Q: What does an optimally tuned hybrid (PBE-based) give for Lu₂TiO₅ (Cmcm)?
A: The tuned share of exact exchange at short range is 24.0 % and the spread of the Wannier function that it's tuned on is 1.13 Å².

Q: What does an optimally tuned hybrid (PBE-based) give for Cu₁₂VAs₃S₁₆ (R3c)?
A: The tuned share of exact exchange at short range is 24.4 % and the spread of the Wannier function that it's tuned on is 0.75 Å².

Task: estimate the an optimally tuned hybrid (PBE-based) result for Bi₂Ti₄O₁₁ (C2/m).
Answer: tuned share of exact exchange at short range 19.4 % and spread of the Wannier function that it's tuned on 1.24 Å²

Task: estimate the an optimally tuned hybrid (PBE-based) result for TiSnO₄ (Cmmm).
Answer: tuned share of exact exchange at short range 21.5 % and spread of the Wannier function that it's tuned on 1.04 Å²

Q: What does an optimally tuned hybrid (PBE-based) give for K₃GeTe₃ (C2/c)?
A: The tuned share of exact exchange at short range is 36.5 % and the spread of the Wannier function that it's tuned on is 2.96 Å².

Task: estimate the an optimally tuned hybrid (PBE-based) result for LaBN₂ (P1̄).
Answer: tuned share of exact exchange at short range 18.3 % and spread of the Wannier function that it's tuned on 2.65 Å²

Q: What does an optimally tuned hybrid (PBE-based) give for scheelite-type BaMoO₄?
A: The tuned share of exact exchange at short range is 26.0 % and the spread of the Wannier function that it's tuned on is 3.72 Å².

Q: What does an optimally tuned hybrid (PBE-based) give for β-Tl₂TeO₃?
A: The tuned share of exact exchange at short range is 20.3 % and the spread of the Wannier function that it's tuned on is 1.28 Å².

Task: estimate the an optimally tuned hybrid (PBE-based) result for Zn12SnSi5O24 (P1).
Answer: tuned share of exact exchange at short range 27.5 % and spread of the Wannier function that it's tuned on 0.90 Å²

Task: estimate the an optimally tuned hybrid (PBE-based) result for post-perovskite MgGeO3 (Cmcm).
Answer: tuned share of exact exchange at short range 27.2 % and spread of the Wannier function that it's tuned on 0.85 Å²

Q: What does an optimally tuned hybrid (PBE-based) give for cubic SrTiO3 (Pm-3m)?
A: The tuned share of exact exchange at short range is 22.1 % and the spread of the Wannier function that it's tuned on is 1.25 Å².

Q: What does an optimally tuned hybrid (PBE-based) give for HfSiO4 (I41/amd)?
A: The tuned share of exact exchange at short range is 31.9 % and the spread of the Wannier function that it's tuned on is 0.98 Å².

Q: What does an optimally tuned hybrid (PBE-based) give for wolframite-type ScTaO₄?
A: The tuned share of exact exchange at short range is 25.3 % and the spread of the Wannier function that it's tuned on is 1.07 Å².

Q: What does an optimally tuned hybrid (PBE-based) give for Cs₂NaAsBr₆ (Fm3̄m)?
A: The tuned share of exact exchange at short range is 39.8 % and the spread of the Wannier function that it's tuned on is 8.70 Å².

Task: estimate the an optimally tuned hybrid (PBE-based) result for NaSbTe₂ (R3̄m).
Answer: tuned share of exact exchange at short range 21.6 % and spread of the Wannier function that it's tuned on 4.68 Å²

Task: estimate the an optimally tuned hybrid (PBE-based) result for Ca2BiScO6 (P21/c).
Answer: tuned share of exact exchange at short range 23.4 % and spread of the Wannier function that it's tuned on 1.08 Å²

Q: What does an optimally tuned hybrid (PBE-based) give for Zn₂NCl (Pna2₁)?
A: The tuned share of exact exchange at short range is 22.8 % and the spread of the Wannier function that it's tuned on is 1.55 Å².

Q: What does an optimally tuned hybrid (PBE-based) give for GaN?
A: The tuned share of exact exchange at short range is 22.1 % and the spread of the Wannier function that it's tuned on is 1.88 Å².

Task: estimate the an optimally tuned hybrid (PBE-based) result for NaSrHfSbO₆ (F4̄3m).
Answer: tuned share of exact exchange at short range 27.4 % and spread of the Wannier function that it's tuned on 0.95 Å²

Q: What does an optimally tuned hybrid (PBE-based) give for Sr2La8SnSi5O26 (P1)?
A: The tuned share of exact exchange at short range is 24.7 % and the spread of the Wannier function that it's tuned on is 1.24 Å².

Q: What does an optimally tuned hybrid (PBE-based) give for Cu₂InAlS₄ (I4̄)?
A: The tuned share of exact exchange at short range is 25.0 % and the spread of the Wannier function that it's tuned on is 3.82 Å².

Q: What does an optimally tuned hybrid (PBE-based) give for Ba₂P₂S₆ (P2₁/c)?
A: The tuned share of exact exchange at short range is 33.1 % and the spread of the Wannier function that it's tuned on is 3.64 Å².

Task: estimate the an optimally tuned hybrid (PBE-based) result for YZrF₇ (P2₁).
Answer: tuned share of exact exchange at short range 43.8 % and spread of the Wannier function that it's tuned on 0.58 Å²

Q: What does an optimally tuned hybrid (PBE-based) give for Sr4Hf3SnO12 (P-1)?
A: The tuned share of exact exchange at short range is 27.3 % and the spread of the Wannier function that it's tuned on is 1.28 Å².